Computed values

crystal & case & method & remark & ⟨σ$_{ion}$ v⟩ for Maxwellian electrons at kT_e = 2 eV [m³/s] & ⟨σ$_{ion}$ v⟩ for Maxwellian electrons at kT_e = 3 eV [m³/s] & ⟨σ$_{ion}$ v⟩ for Maxwellian electrons at kT_e = 5 eV [m³/s] & ⟨σ$_{ion}$ v⟩ for Maxwellian electrons at kT_e = 10 eV [m³/s] \\
\hline
gaseous PbI4 & name: lead tetraiodide & binary-encounter-Bethe (BEB) theory on Hartree-Fock orbitals with an ωB97M-V threshold & not checked against measurements; too low, as an outer core shell is left out & 1.6e-15 & 1.1e-14 & 6e-14 & 2.4e-13 \\
gaseous Sn(vinyl)2 & name: divinyltin & binary-encounter-Bethe (BEB) theory on Hartree-Fock orbitals with an ωB97M-V threshold & not checked against measurements & 9.2e-16 & 5.6e-15 & 2.8e-14 & 1.2e-13 \\